Crystal	Space group	Case	Theory	Remark	Result
hydroxylated monoclinic HfO2(-111) slab carrying 2.3 bridging and 2.3 terminal OH groups per square nanometer	-	band of the Hf-O stretch of OH bonded to Hf (one mode per cell) at the reacting site before the step O-H* + O-Hf(OH)3* → (O)2Hf(OH)2* + H2O (earlier: HfCl4 binds at O-H and loses Cl as HCl, then H2O replaces the grafted group's Cl with OH, releasing HCl (three times)), computational cell 1.3 nm² in area	rev-vdW-DF2	not checked against measurements	surface-normal component of the infrared intensity per cell 3.7 km/mol
elementary step Si2Cl6* → SiCl2SiCl3* + Cl* on NbSi2(10-12) (Si termination) with N(CH3)2 pre-adsorbed at 3.3 per nm²	-	slab area 1.53 × 10⁻¹⁴ cm² per cell	RPBE//rev-vdW-DF2	an adsorbed state may be short-lived; the layer rearranges into a higher form than its reference, and a lower one may exist; the search may have missed a lower arrangement of the layer; getting through the layer probably has a higher barrier; the reactant is unbound in this method, so this means little	reaction barrier measured from the adsorbed reactant 1.35 eV
a bilayer of GaSe-type Ga2SSe (S-Ga-Ga-Se from the bottom) on ZrS2 in AbC CbbC stacking	-	sites lettered from the bottom, anions in capitals, strained to a common lattice	HSE06-D3(BJ) on r²SCAN+rVV10 geometries	not checked against measurements	potential step ΔV (upper minus lower vacuum) 309.0 mV
Ru60W15C25 in amorphous form	-	melt-quenched, static structure	r²SCAN + Kubo-Greenwood on PBEsol geometries	this method missed its lab check on glasses; some light atoms bonded to each other; a learned potential made the glass	residual electrical resistivity 136 μΩ·cm
ZB GaN containing 16.7% magnesium and 8.33% tantalum (cation basis)	-	zero stress, one Ga36Mg8Ta4N48 special quasirandom structure (SQS)	r²SCAN+rVV10	-	effective coordination of Ga atoms 3.9; mean bond distance of Ga to its bonded neighbours 1.948 Å; effective coordination of Ta atoms 4.0; mean bond distance of Ta to its bonded neighbours 1.943 Å; effective coordination of Mg atoms 3.9; mean bond distance of Mg to its bonded neighbours 2.046 Å
ordered Hf0.5Zr0.5O2	Pc	Sc dopant on a Hf site next to the H interstitial, atomically ordered alloy, global-minimum geometry for each charge state q	DFT-r2SCAN	the supercell may bias an open shell's anisotropy; not checked against measurements	strain derivative of the defect formation energy, dE_f/dε, for biaxial tension in the (001) plane, q = +1, EF at the VBM -2 meV/%; formation energy change per unit tensile strain under [100] uniaxial stress, q = +1, EF at the valence band maximum 7 meV/%
one Rh-for-Si substitution 0.4 Å deep in TaSi2(10-12) with Si termination	-	-	BEEF-vdW on rescaled rev-vdW-DF2 geometries	the same calculation in rev-vdW-DF2 missed its lab check on pure metals	E_f(Rh_Si) with respect to solid Rh and Si 0.52 eV; seg. energy (ref. like site at depth 4.2 Å, negative favors this site) -0.65 eV
surface decomposition of AlHF* to AlF* + H* on the Al termination of Ni2Al3(10-11)	-	-	rev-vdW-DF2	this method missed its lab check	reaction barrier measured from the adsorbed reactant 0.40 eV
initially bare Mo(110), then modified (added N: 4.8 per nm²)	-	recoil ejection of Mo from the surface, kick along the outward normal to the Mo atom, which has 10 Mo-Mo and 2 Mo-N bonds to the surface and lies 0.94 Å below the highest atom, 0.84 nm² cell at 0 K, one trajectory after a recoil of 10.45 eV	r²SCAN molecular dynamics	-	height gained by the molybdenum atom after 13.08 fs 0.58 Å; height gained by the molybdenum atom after 23.96 fs 1.03 Å; height gained by the molybdenum atom after 37.92 fs 1.57 Å; height gained by the molybdenum atom after 50.6 fs 2.01 Å; height gained by the molybdenum atom after 67.28 fs 2.53 Å; height gained by the molybdenum atom after 86.92 fs 3.05 Å
amorphous indium gallium zinc oxide with an atomic ratio of In:Ga:Zn = 1:2:1	-	In atom (neighbours O at 2.09, 2.15, 2.21 and 2.32 Å; nearest metal Zn at 2.86 Å; 1.78 Å from the defect) with the most spin in its sphere at an O vacancy with one H 3.4 Å away (charge 0; as H on metal; the missing O was bonded to 1 In, 2 Ga and 1 Zn; the metals nearest to the vacant site are In at 1.8 Å, Zn at 2.0 Å, Ga at 2.5 Å, Ga at 3.2 Å and Ga at 3.3 Å)	LAK on r²SCAN geometries	not checked against measurements; a learned potential made the glass; the isotropic part lacks core polarization; this form is never the stable one in HSE06	isotropic hyperfine interaction with the indium-115 nucleus 5201 MHz; principal value of A(¹¹⁵In) with the smallest magnitude 5086 MHz; ¹¹⁵In HFCC (intermediate-magnitude principal component) 5090 MHz; ¹¹⁵In hyperfine interaction along the principal axis of strongest coupling 5427 MHz
OSG (SiCOH) with a Si-CH2-Si to Si-O-Si ratio of 1:3 (Si32C16O48H32 cell)	-	reaction Si-C + CH3OH → Si-OCH3 + H-C of one molecule with one Si-C bond, for one representative 1.86 Å Si–C bond, attacked Si coordinated by 2 O and 2 C, leaving C by 2 H and 2 Si, at 108°, 110° and 118° to the breaking bond	transition-state theory on r²SCAN+rVV10	not checked against measurements; the glass is a bond-switching model; may be several orders of magnitude too high; no tunnelling or back reaction	common logarithm of the rate constant in s⁻¹ at T = 25 °C, given a molecule neighboring the bond -26.5; log10 per-bond rate (s⁻¹, equilibrated with 1 bar of gas, 25 °C) -26.5
Si(110), with one H on each top Si atom	-	etch step (*Si)(*SiH)2SiI + HI(g) → (*SiH)2SiI2 + *SiH (HI breaking the Si-Si back bond), 1.25 nm² cell	transition-state theory on r²SCAN+rVV10	this method missed its lab check on barriers	base-10 logarithm of the reaction rate in s⁻¹ per unoccupied site, starting from the gaseous reactant at 1 Torr and 25 °C -35.7; base-10 logarithm of the reaction rate in s⁻¹ per unoccupied site, starting from the gaseous reactant at 1 Torr and 250 °C -19.0; base-10 logarithm of the reaction rate in s⁻¹ per unoccupied site, starting from the gaseous reactant at 1 Torr and 600 °C -10.0; log10 of the rate constant in s⁻¹ for reaction from the adsorbed state at 25 °C -29.0; log10 of the rate constant in s⁻¹ for reaction from the adsorbed state at 250 °C -11.2
H diffusion along the coincidence interface of Cu(111) with Ta-terminated trigonal Ta2N(0001)	-	matched at 13:9 surface cells, rotated by 13.9°, Ta2N strained by -1.2% and -1.2%	DFT-PBEsol	the same calculation in r2SCAN missed its lab check; an idealized interface	energy change on segregation from the lowest-energy site in bulk Cu (negative if energetically favourable) -0.45 eV
quartz (silicon(IV) oxide)	P3221	Ga dopant on a Si site next to the Cu interstitial, lowest-energy structure taken separately for each charge	DFT-HSE06	the supercell may bias an open shell's anisotropy; not checked against measurements	formation energy relative to the unstrained crystal at -1.5% hydrostatic volume strain, charge +1, Fermi energy at the valence band edge 44 meV; formation energy relative to the unstrained crystal at +1.5% hydrostatic volume strain, charge +1, Fermi energy at the valence band edge -34 meV; formation enthalpy change of the defect in charge state +1 with -2% equibiaxial strain in the (001) plane, Fermi energy at the valence-band edge 178 meV; formation enthalpy change of the defect in charge state +1 with +2% equibiaxial strain in the (001) plane, Fermi energy at the valence-band edge -130 meV; change in defect formation energy at -1% strain under uniaxial stress along [100] for charge state +1, most favorable orientation, Fermi level at the VBM 16 meV; change in defect formation energy at +1% strain under uniaxial stress along [100] for charge state +1, most favorable orientation, Fermi level at the VBM -69 meV
La-substituted polar orthorhombic HfO2 with La on 6.25% of cation sites and 1.56% of the O sites vacant to compensate it	-	one Hf30La2O63 quasi-random supercell as a single-domain (001) film, equibiaxial strain of 0%, Voigt axes set with 1 on the long axis and 3 on the polarization vector counted from the fluorite structure	DFT-PBEsol	not checked against measurements	elastic tensor component C44 86 GPa; elastic tensor component C55 79 GPa; elastic tensor component C66 113 GPa
bare wurtzite ZnO(10-10)	-	reaction H2O → OH* + H* (dissociative adsorption), simulation box cross-sectional area: 1.34 nm2	r²SCAN+rVV10	this method missed its lab check on barriers; a higher saddle may lie on the way; a lower path may exist	intrinsic activation energy (adsorbed state to transition state) 0.59 eV; transition-state energy relative to the separated reactants -0.71 eV; barrier ΔE‡ to the back reaction 0.61 eV
2-atom Nb cluster on the clean TiSi2 (C54) (001) surface	-	lowest energy found, reactions with the surface allowed	DFT-PBEsol	the same calculation in r2SCAN+rVV10 missed its lab check; may include a change of the surface itself; it reacts with the surface, and a lower structure may well be missing; the program warned about an electronic state; the thin slab distorts; the surface is metastable, as it has a lower form	per-atom atomization energy of the supported cluster, to free atoms and the bare surface 7.36 eV
adsorbate-free rutile-type SnO2(110)	-	ordered monolayer of the alcohol C4H10O (R-OH → RO* + H*, R = butyl, H* on a surface anion), packing density 2.33 molecules/nm², 1 per supercell	rev-vdW-DF2	this kind of calculation missed its lab check; sensitive to the slab's thickness	z_max(molecules) − z_max(uncoated surface), excluding H atoms 2.6 Å
silicon–fluorine bond scission in Si(OH)3-F on reaction with OH⁻ under aqueous conditions	-	1 extra explicit H2O, etchant concentration 1 mol/L, stepwise via adduct	ωB97M-V/SMD//B3LYP-D4	this method missed its lab check; the change with temperature is unreliable; with so few waters the barrier may be far off	Gibbs free energy of activation ΔG‡ at 80 °C for the greatest climb from the reactants or any previously reached minimum 46.7 kJ/mol; log10(k_Eyring/s⁻¹) per bond at 80 °C with 1 mol/L etchant 6.0
amorphous HfO2 on amorphous In2O3	-	O atom (bonded to 1 Hf at 2.06 Å and 2 In at 2.08 to 2.12 Å; 2.6 Å from the defect's centre; 0.5 Å into the amorphous HfO2 from the interface) at an O vacancy with added F (charge +1; 2.3 Å into the amorphous HfO2 from the interface) in a stack	DFT-HSE06	one small model of the interface	ground-state IAO charge of O -0.82 e
ruthenium (0001) (clean starting surface, added nitrogen coverage 1.3 nm⁻²)	-	recoil ejection of N from the surface, outermost N atom with 3 N-Ru bonds to the surface, 6.583 eV recoil along the outward surface normal, 0.76 nm² cell, 0 K, single trajectory	r²SCAN molecular dynamics	-	ΔPE at 5.9 fs 1.72 eV; ΔPE at 13.69 fs 4.46 eV; ΔPE at 26.27 fs 5.61 eV; ΔPE at 42.99 fs 5.95 eV; ΔPE at 65.45 fs 6.06 eV
α-Al2O3(0001) with mixed termination after chlorination, 5.1 terminal Cl and 5.1 bridging OH per square nanometre	-	Si atom (in C4H13N2Si; bonded to H and 2 N, and to O of the surface) of the adsorbed product of the step O-H* + SiH(NMe2)3 → O-SiH(NMe2)2* + HNMe2, areal coverage of 0.73 per square nanometer	r²SCAN ΔSCF on r²SCAN+rVV10 geometries	its lab check passed, but had no case like this; the product may have lower forms	Si 2p3/2 BE (vs. E_vac of the adsorbate-free surface, one-point calibration to experiment) 108.70 eV
zinc-blende gallium monophosphide	-	Mn dopant on a Ga site, defect charge 0, total spin 2, approximate point group C3v	r²SCAN on HSE06 geometries	-	net spin magnetization summed over all Ga sites 0.14 electrons; net spin magnetization summed over all Mn sites 4.23 electrons; net spin magnetization summed over all P sites -0.37 electrons
amorphous In-Ga oxide (In:Ga = 1:2)	-	O atom (neighbours Ga at 1.87 Å (which has 5 O), Ga at 2.10 Å (5 O), In at 2.14 Å (6 O), In at 2.26 Å (5 O); 2.49 Å from the defect) at an O vacancy with one H 2.3 Å away (charge -1; as H on metal; the missing O was bonded to 1 In and 3 Ga; the metals nearest to the vacant site are Ga at 1.6 Å, Ga at 1.7 Å, Ga at 2.3 Å, In at 2.7 Å and Ga at 3.3 Å)	HSE06 ΔSCF on r²SCAN geometries	not checked against measurements; a learned potential made the glass; metals trap two of the electrons, and in HSE06 such forms are almost never as stable as charge +1; without the cell's charged background, about 0.2 eV higher per unit of positive charge	ΔEB(O 1s) with respect to the pristine-film O average -0.98 eV
Dy2O3	Ia-3	Fe on Dy's site, on the 8a site with 6 O neighbours at a mean 2.28 Å	DFT-HSE06	this method missed its lab check	minimum stable charge state -1 e
HfO2:(Gd,F) in the polar Pca2₁ phase, 12.5% cation-site Gd and 6.25% anion-site F	-	zero stress, one Hf28Gd4O60F4 special quasirandom structure (SQS)	DFT (LDA)	-	εr^S (static, mean) 20.7; static relative permittivity εr along the long axis a at constant strain 18.7; static dielectric constant along b at fixed strain 22.1; static relative permittivity εr along the polar c-axis at constant strain 21.5
Re-doped 2H-MoTe2 (P63/mmc, 12.5% of Mo sites substituted, 1.6×10²¹ cm⁻³)	-	bulk layered crystal, periodic neutral dopants, undoped r2SCAN+rVV10 lattice, site symmetry mm2, no SOC	TASK on r²SCAN+rVV10 geometries	not checked against measurements; another form is close in energy, and other methods may prefer it	dopant-induced VB edge shift (host-core reference) -0.073 eV; Bloch spectral weight of the VB edge 95 %; Re contribution to the valence band maximum 6.8 %; VBM spin splitting (minority − majority) 0.089 eV
amorphous Ga2O3	-	O atom (bonded to 3 Ga; 2.82 Å from the defect) at interstitial H (charge -1; as a hydroxyl; nearest metals Ga at 2.4 Å, Ga at 2.5 Å, Ga at 2.6 Å, Ga at 2.6 Å and Ga at 2.9 Å)	DFT-r2SCAN	not checked against measurements; a learned potential made the glass; metals trap two of the electrons; includes a lasting rearrangement of the glass; without the cell's charged background, about 0.2 eV higher per unit of positive charge; with the core hole its sign may differ	initial-state oxygen 1s core-electron binding energy minus its mean value in the film without defects 0.25 eV; defect-induced initial-state shift in the O 1s binding energy of the same atom 0.47 eV
fluorine-on-oxygen substitutional defect in amorphous indium-gallium-zinc oxide (In:Ga:Zn molar ratio of 1:1:2)	-	EF at CBM, vs. ½F2 and ½O2, original O-site coordination: 1 Zn (1.97 Å) + 3 In (2.12, 2.17, 2.30 Å)	HISS	a learned potential made the glass; not checked against measurements; one site in one model	charged-state formation energy (q = +1) -0.19 eV
H-terminated GaN(0001)-(2×2) with N adatoms	-	reaction SiH2Cl2(g) + H* → SiH2Cl* + HCl(g) (exchange with a surface group; the molecule's Cl atom bonds to the surface group's H atom, and the rest of the molecule stays on the surface) at a surface N adatom, slab model with a 1.05 nm² lateral cell	rev-vdW-DF2//r²SCAN+rVV10	not checked against measurements; a higher saddle may lie on the way; the saddle covers only a later part of the step; the saddle may be that of another motion	E_act, measured from the start of the reaction coordinate 2.24 eV; transition-state energy relative to the separated reactants -0.34 eV; energetic span of the reaction path, desorption included (largest rise from any state to a later one) 2.58 eV
amorphous In-Ga-Zn oxide (In:Ga:Zn = 1:3:2)	-	O atom (bonded to 2 Ga and 1 Zn; 3.62 Å from the defect) at interstitial H (charge -1; as H on metal; nearest metals Ga at 1.8 Å, Zn at 1.8 Å, Zn at 2.8 Å, In at 2.9 Å and Ga at 3.1 Å)	DFT-r2SCAN	such values missed their lab check; a learned potential made the glass; usually not the lowest form at this charge	C_Q(¹⁷O) 4.18 MHz; EFG tensor asymmetry 0.55
tantalum heminitride	P-31m	B at a vacancy trap on the N sublattice, energetically most favorable N site, B adjacent to 6 Ta	DFT-r2SCAN	rough, from a coarse k-mesh	trace of the relaxation volume tensor 3.2 Å^3